Calculated properties

r2SCAN gives orthorhombic Cu2ZnSiSe4 (for T = 300 K) a lattice thermal conductivity (κ_l) along [100] of 5.0 W/m·K, a κ_lat (b axis) of 4.3 W/m·K and a lattice thermal conductivity along [001] of 5.4 W/m·K.
r2SCAN gives LaSeF (P-6m2) (for T = 300 K) a κ_ph of 7.2 W/m·K, a phonon thermal conductivity of the isotopically pure crystal of 7.4 W/m·K, a lattice contribution to the thermal conductivity with 100 nm grains of 5.3 W/m·K, a lattice contribution to the thermal diffusivity of 4.0 mm²/s, a C_V per unit volume of 1.81 MJ/(m³ K) and a heat-capacity-weighted anharmonic phonon linewidth as a percentage of frequency of 1.2.
r2SCAN+rVV10 gives AgCdGaTe3 (Cm) (at 300 K) a κ_ph of 1.7 W/m·K, a phonon thermal conductivity of the isotopically pure crystal of 1.7 W/m·K, a lattice contribution to the thermal conductivity with 100 nm grains of 1.0 W/m·K, a lattice contribution to the thermal diffusivity of 1.3 mm²/s, a C_V per unit volume of 1.27 MJ/(m³ K) and a heat-capacity-weighted anharmonic phonon linewidth as a percentage of frequency of 3.4.
r2SCAN predicts that NaBa3NbO6 (R-3c) (for T = 300 K) has a κ_ph of 3.2 W/m·K, a phonon thermal conductivity of the isotopically pure crystal of 3.2 W/m·K, a lattice contribution to the thermal conductivity with 100 nm grains of 2.2 W/m·K, a lattice contribution to the thermal diffusivity of 1.5 mm²/s, a C_V per unit volume of 2.14 MJ/(m³ K) and a heat-capacity-weighted anharmonic phonon linewidth as a percentage of frequency of 2.9.
r2SCAN gives Nd3Si2O8Cl (Pnma) (for T = 300 K) a κ_ph of 4.1 W/m·K, a phonon thermal conductivity of the isotopically pure crystal of 4.2 W/m·K, a lattice contribution to the thermal conductivity with 100 nm grains of 2.8 W/m·K, a lattice contribution to the thermal diffusivity of 2.0 mm²/s, a C_V per unit volume of 2.07 MJ/(m³ K) and a heat-capacity-weighted anharmonic phonon linewidth as a percentage of frequency of 1.5.
r2SCAN+rVV10 gives Sr2CuO2I2 (I4/mmm) (for T = 600 K) a lattice thermal conductivity (κ_l) along [100] of 2.3 W/m·K, a κ_lat (b axis) of 2.3 W/m·K and a lattice thermal conductivity along [001] of 0.38 W/m·K.
r2SCAN+U gives BiMnSbO6 (P-31c) (for T = 300 K) a lattice thermal conductivity (κ_l) along [100] of 6.3 W/m·K, a κ_lat (b axis) of 6.3 W/m·K and a lattice thermal conductivity along [001] of 4.7 W/m·K.
r2SCAN+rVV10 gives Ca3Bi2 (P-3m1) (for T = 300 K) a lattice thermal conductivity (κ_l) along [100] of 1.9 W/m·K, a κ_lat (b axis) of 1.9 W/m·K and a lattice thermal conductivity along [001] of 2.2 W/m·K.
r2SCAN predicts that Na6ZnS4 (P63mc) (for T = 300 K) has a κ_ph of 1.6 W/m·K, a phonon thermal conductivity of the isotopically pure crystal of 1.6 W/m·K, a lattice contribution to the thermal conductivity with 100 nm grains of 1.3 W/m·K, a lattice contribution to the thermal diffusivity of 0.87 mm²/s, a C_V per unit volume of 1.82 MJ/(m³ K) and a heat-capacity-weighted anharmonic phonon linewidth as a percentage of frequency of 3.5.
r2SCAN gives Rb2CeO3 (C2/m) (for T = 300 K) a κ_ph of 1.3 W/m·K, a phonon thermal conductivity of the isotopically pure crystal of 1.3 W/m·K, a lattice contribution to the thermal conductivity with 100 nm grains of 1.2 W/m·K, a lattice contribution to the thermal diffusivity of 0.66 mm²/s, a C_V per unit volume of 1.94 MJ/(m³ K) and a heat-capacity-weighted anharmonic phonon linewidth as a percentage of frequency of 5.7.
r2SCAN predicts that HgWO4 (C2/c) (for T = 600 K) has a κ_ph of 1.5 W/m·K, a phonon thermal conductivity of the isotopically pure crystal of 1.5 W/m·K, a lattice contribution to the thermal conductivity with 100 nm grains of 1.4 W/m·K, a lattice contribution to the thermal diffusivity of 0.55 mm²/s, a C_V per unit volume of 2.78 MJ/(m³ K) and a heat-capacity-weighted anharmonic phonon linewidth as a percentage of frequency of 4.9.
r2SCAN gives four-layer hexagonal BaRuO3 (for T = 300 K) a lattice thermal conductivity (κ_l) along [100] of 3.5 W/m·K, a κ_lat (b axis) of 3.5 W/m·K and a lattice thermal conductivity along [001] of 3.0 W/m·K.
r2SCAN predicts that Sr3Al3TaSi2O14 (P321) (at 300 K) has a κ_ph of 2.8 W/m·K, a phonon thermal conductivity of the isotopically pure crystal of 2.8 W/m·K, a lattice contribution to the thermal conductivity with 100 nm grains of 2.2 W/m·K, a lattice contribution to the thermal diffusivity of 1.2 mm²/s, a C_V per unit volume of 2.26 MJ/(m³ K) and a heat-capacity-weighted anharmonic phonon linewidth as a percentage of frequency of 2.1.
r2SCAN predicts that stannite-type Cu2ZnSiS4 (for T = 600 K) has a κ_ph of 3.4 W/m·K, a phonon thermal conductivity of the isotopically pure crystal of 3.4 W/m·K, a lattice contribution to the thermal conductivity with 100 nm grains of 1.9 W/m·K, a lattice contribution to the thermal diffusivity of 1.5 mm²/s, a C_V per unit volume of 2.23 MJ/(m³ K) and a heat-capacity-weighted anharmonic phonon linewidth as a percentage of frequency of 5.3.
r2SCAN predicts that LaBiO3 (Pnma) (for T = 300 K) has a lattice thermal conductivity (κ_l) along [100] of 3.2 W/m·K, a κ_lat (b axis) of 3.6 W/m·K and a lattice thermal conductivity along [001] of 3.5 W/m·K.
r2SCAN+rVV10 gives GeSiSe3 (P-31m) (for T = 300 K) (remark: metallic, and in good metals electrons carry most of the heat; the lattice part leaves out scattering by electrons, so may be too high) a κ_ph of 2.7 W/m·K, a phonon thermal conductivity of the isotopically pure crystal of 2.7 W/m·K, a lattice contribution to the thermal conductivity with 100 nm grains of 1.9 W/m·K, a lattice contribution to the thermal diffusivity of 1.6 mm²/s, a C_V per unit volume of 1.64 MJ/(m³ K) and a heat-capacity-weighted anharmonic phonon linewidth as a percentage of frequency of 2.7.